DFT results

According to Boltzmann equation in r²SCAN, tetragonal zinc cobalt sulfide ZnCo$_{3}$S$_{4}$ (P$\bar{4}$m2) has a wave-like tunneling fraction of the lattice thermal conductivity at 300 K from the Boltzmann transport equation with r2SCAN of 0.39 % and a r2SCAN BTE mode-averaged phonon linewidth normalized by frequency at 300 K of 1.10 %.
According to Boltzmann equation in r²SCAN+rVV10, tetragonal barium gold phosphide Ba$_{2}$AuP (I4$_{1}$/amd) has a wave-like tunneling fraction of the lattice thermal conductivity at 300 K from the Boltzmann transport equation with r2SCAN of 7.71 %, a highest-to-lowest directional ratio of lattice thermal conductivity κ$_{l}$ at 300 K obtained by solving the BTE with r2SCAN force constants of 2.01, a smallest eigenvalue of the κ$_{L}$ tensor at 300 K (r2SCAN-BTE) of 0.96 W/m·K, a r2SCAN BTE mode-averaged phonon linewidth normalized by frequency at 300 K of 3.64 % and a direction-averaged lattice contribution to the thermal conductivity at 300 K from Boltzmann transport theory at the r2SCAN level of 1.61 W/m·K.
At the Boltzmann equation in r²SCAN level, tetragonal beryllium palladium sulfide BePd$_{2}$S$_{3}$ (I$\bar{4}$m2) shows a wave-like tunneling fraction of the lattice thermal conductivity at 300 K from the Boltzmann transport equation with r2SCAN of 0.92 %, a r2SCAN BTE mode-averaged phonon linewidth normalized by frequency at 300 K of 0.37 % and a κ$_{l}$,avg at T = 300 K (r²SCAN) of 25.4 W/m·K.
According to Boltzmann equation in r²SCAN, tetragonal Be2 Ge1 P4 Sn1 (I$\bar{4}$2m) has a wave-like tunneling fraction of the lattice thermal conductivity at 300 K from the Boltzmann transport equation with r2SCAN of 0.26 %, a highest-to-lowest directional ratio of lattice thermal conductivity κ$_{l}$ at 300 K obtained by solving the BTE with r2SCAN force constants of 1.63, a smallest eigenvalue of the κ$_{L}$ tensor at 300 K (r2SCAN-BTE) of 29.62 W/m·K, a r2SCAN BTE mode-averaged phonon linewidth normalized by frequency at 300 K of 0.31 % and a κ$_{l}$,avg at T = 300 K (r²SCAN) of 42.0 W/m·K.
According to Boltzmann equation in r²SCAN, trigonal Mg3 Mn2 Mo7 N14 O1 Zn3 (P3m1) has a wave-like tunneling fraction of the lattice thermal conductivity at 300 K from the Boltzmann transport equation with r2SCAN of 1.88 % and a r2SCAN BTE mode-averaged phonon linewidth normalized by frequency at 300 K of 0.95 %.
According to Boltzmann equation in r²SCAN, 4H-gallium nitride has a wave-like tunneling fraction of the lattice thermal conductivity at 300 K from the Boltzmann transport equation with r2SCAN of 0.08 %, a highest-to-lowest directional ratio of lattice thermal conductivity κ$_{l}$ at 300 K obtained by solving the BTE with r2SCAN force constants of 1.13, a smallest eigenvalue of the κ$_{L}$ tensor at 300 K (r2SCAN-BTE) of 162.59 W/m·K, a r2SCAN BTE mode-averaged phonon linewidth normalized by frequency at 300 K of 0.16 %, a direction-averaged lattice contribution to the thermal conductivity at 300 K from Boltzmann transport theory at the r2SCAN level of 177.04 W/m·K and an isotropically averaged lattice contribution to the thermal conductivity for a crystallite size of 20 nm at 300 K (DFT, r2SCAN) of 18.4 W/m·K. When GaN (wurtzite, P63mc) is measured, the thermal conductivity is 2 W/(cm K).
According to Boltzmann equation in r²SCAN, β-beryllium oxide has a wave-like tunneling fraction of the lattice thermal conductivity at 300 K from the Boltzmann transport equation with r2SCAN of 0.21 %, a highest-to-lowest directional ratio of lattice thermal conductivity κ$_{l}$ at 300 K obtained by solving the BTE with r2SCAN force constants of 1.88, a smallest eigenvalue of the κ$_{L}$ tensor at 300 K (r2SCAN-BTE) of 159.73 W/m·K, a r2SCAN BTE mode-averaged phonon linewidth normalized by frequency at 300 K of 0.28 % and a κ$_{l}$,avg at T = 300 K (r²SCAN) of 206.0 W/m·K. As measured, BeO (P63mc) has a thermal conductivity of 250 W/(m K) (substrate).
According to Boltzmann equation in r²SCAN, tetragonal Ba1 Nb1 O6 Rb1 Sn1 (P4/nmm) has a wave-like tunneling fraction of the lattice thermal conductivity at 300 K from the Boltzmann transport equation with r2SCAN of 5.00 %, a highest-to-lowest directional ratio of lattice thermal conductivity κ$_{l}$ at 300 K obtained by solving the BTE with r2SCAN force constants of 1.19, a smallest eigenvalue of the κ$_{L}$ tensor at 300 K (r2SCAN-BTE) of 8.94 W/m·K, a r2SCAN BTE mode-averaged phonon linewidth normalized by frequency at 300 K of 1.60 % and a κ$_{l}$,avg at T = 300 K (r²SCAN) of 10.1 W/m·K.
At the Boltzmann equation in r²SCAN+rVV10 level, rhombohedral As1 Bi2 Ga1 Te6 (R$\bar{3}$) shows a wave-like tunneling fraction of the lattice thermal conductivity at 300 K from the Boltzmann transport equation with r2SCAN of 6.79 %, a highest-to-lowest directional ratio of lattice thermal conductivity κ$_{l}$ at 300 K obtained by solving the BTE with r2SCAN force constants of 3.71, a smallest eigenvalue of the κ$_{L}$ tensor at 300 K (r2SCAN-BTE) of 0.48 W/m·K, a r2SCAN BTE mode-averaged phonon linewidth normalized by frequency at 300 K of 1.57 % and a direction-averaged lattice contribution to the thermal conductivity at 300 K from Boltzmann transport theory at the r2SCAN level of 1.36 W/m·K.
According to Boltzmann equation in r²SCAN, monoclinic lanthanum iridium oxide La$_{2}$IrO$_{6}$ (P2$_{1}$/c) has a wave-like tunneling fraction of the lattice thermal conductivity at 300 K from the Boltzmann transport equation with r2SCAN of 7.18 % and a r2SCAN BTE mode-averaged phonon linewidth normalized by frequency at 300 K of 2.47 %.
At the Boltzmann equation in r²SCAN+rVV10 level, monoclinic Ba2 Ge4 Se7 Te3 (Cc) shows a wave-like tunneling fraction of the lattice thermal conductivity at 300 K from the Boltzmann transport equation with r2SCAN of 50.49 %, a highest-to-lowest directional ratio of lattice thermal conductivity κ$_{l}$ at 300 K obtained by solving the BTE with r2SCAN force constants of 1.10, a smallest eigenvalue of the κ$_{L}$ tensor at 300 K (r2SCAN-BTE) of 0.25 W/m·K, a r2SCAN BTE mode-averaged phonon linewidth normalized by frequency at 300 K of 4.43 % and a direction-averaged lattice thermal conductivity κ$_{L}$ at 300 K from dispersion-corrected r2SCAN of 0.27 W/m·K.
At the Boltzmann equation in r²SCAN level, orthorhombic K1 Na8 O3 S9 V3 (Cmc2$_{1}$) shows a wave-like tunneling fraction of the lattice thermal conductivity at 300 K from the Boltzmann transport equation with r2SCAN of 44.44 % and a r2SCAN BTE mode-averaged phonon linewidth normalized by frequency at 300 K of 7.52 %.
At the Boltzmann equation in r²SCAN+rVV10 level, rhombohedral Hg1 In4 P4 S1 (R3m) shows a wave-like tunneling fraction of the lattice thermal conductivity at 300 K from the Boltzmann transport equation with r2SCAN of 1.34 %, a highest-to-lowest directional ratio of lattice thermal conductivity κ$_{l}$ at 300 K obtained by solving the BTE with r2SCAN force constants of 4.38, a smallest eigenvalue of the κ$_{L}$ tensor at 300 K (r2SCAN-BTE) of 1.47 W/m·K, a r2SCAN BTE mode-averaged phonon linewidth normalized by frequency at 300 K of 2.07 % and a direction-averaged lattice contribution to the thermal conductivity at 300 K from Boltzmann transport theory at the r2SCAN level of 4.79 W/m·K.
At the Boltzmann equation in r²SCAN+rVV10 level, monoclinic Se2 Te1 (C2) shows a wave-like tunneling fraction of the lattice thermal conductivity at 300 K from the Boltzmann transport equation with r2SCAN of 1.89 %, a highest-to-lowest directional ratio of lattice thermal conductivity κ$_{l}$ at 300 K obtained by solving the BTE with r2SCAN force constants of 3.31, a smallest eigenvalue of the κ$_{L}$ tensor at 300 K (r2SCAN-BTE) of 1.11 W/m·K, a r2SCAN BTE mode-averaged phonon linewidth normalized by frequency at 300 K of 2.09 % and a direction-averaged lattice thermal conductivity κ$_{L}$ at 300 K from dispersion-corrected r2SCAN of 2.11 W/m·K.
According to Boltzmann equation in r²SCAN, Ag2MgSiTe4 (Pmn21) has a wave-like tunneling fraction of the lattice thermal conductivity at 300 K from the Boltzmann transport equation with r2SCAN of 10.73 %, a highest-to-lowest directional ratio of lattice thermal conductivity κ$_{l}$ at 300 K obtained by solving the BTE with r2SCAN force constants of 1.27, a smallest eigenvalue of the κ$_{L}$ tensor at 300 K (r2SCAN-BTE) of 0.78 W/m·K, a mean relative phonon linewidth at 300 K (r2SCAN) of 3.8 % and a direction-averaged lattice contribution to the thermal conductivity at 300 K from Boltzmann transport theory at the r2SCAN level of 0.88 W/m·K.
At the Boltzmann equation in r²SCAN level, monoclinic lutetium molybdenum oxide Lu$_{2}$Mo$_{4}$O$_{15}$ (P2$_{1}$/c) shows a wave-like tunneling fraction of the lattice thermal conductivity at 300 K from the Boltzmann transport equation with r2SCAN of 37.22 %, a highest-to-lowest directional ratio of lattice thermal conductivity κ$_{l}$ at 300 K obtained by solving the BTE with r2SCAN force constants of 1.37, a smallest eigenvalue of the κ$_{L}$ tensor at 300 K (r2SCAN-BTE) of 1.00 W/m·K, a r2SCAN BTE mode-averaged phonon linewidth normalized by frequency at 300 K of 4.34 % and a direction-averaged lattice contribution to the thermal conductivity at 300 K from Boltzmann transport theory at the r2SCAN level of 1.23 W/m·K.